DFT results

Calculations on calcium at the germanium position in ordered GeSe0.25S0.75 (P-1, No. 2) (ordered compound, not a random alloy, Wyckoff site 2i, 3 × S at d_avg = 2.44 Å) with DD-RSH-CAM yield a nearest-neighbor Ca-S distance (charge state 0) of 2.77 Å and a Δr(Ca) from the lattice site, q = 0 of 0.38 Å.